DFT results

| compound | symmetry | case | functional | remark | result |
|---|---|---|---|---|---|
| aqueous cleavage of the Si-O bond of SiF-O at a corner of the prism Si6O9, on the edge between its two triangles, whose other corners bear H (a cluster model of SiO2) by HF with H3O⁺ | - | 3 further explicit waters, etchant at 1 mol/L, its parts already together, associative path | LC-ωPBE-D3(BJ)/SMD//B3LYP-D4 | this method missed its lab check | largest free energy barrier at 25 °C measured from the reactants or any preceding minimum 69.2 kJ/mol; log10 of the Eyring rate constant per bond (s⁻¹) at 25 °C and 1 M preassociated etchant 0.7 |
| diamond-cubic germanium | Fd-3m, no. 227 | indium–sulfur defect pair (InGe–SGe), at the measured lattice, charge +1, atom: In with 3 Ge at 2.56 Å and 1 S at 2.68 Å, part of the defect | PBEsol ΔSCF on r2SCAN geometries | such values missed their lab check, which had only other elements; one k-point can split like atoms by about 0.3 eV; less sure, as charge may have moved towards the hole | ΔE_B(In 3d) relative to In_Ge (q = -1) 0.89 eV |
| CO on the As-dimer-terminated GaAs(100)-(2×2) surface with one H on each dimer | - | coverage 0.78 per nm², intact | HSE06-D3//r2SCAN+rVV10 | not checked against measurements | E_ad (negative values indicate attraction to the surface) -0.25 eV |
| aluminum cluster (n = 6) on a monolayer MoTe2 support | - | lowest form found, unreacted with the surface | DFT (PBEsol) | the same calculation in r2SCAN+rVV10 missed its lab check; the program warned about an electronic state | energy to remove one atom from the cluster as an isolated adatom 1.98 eV |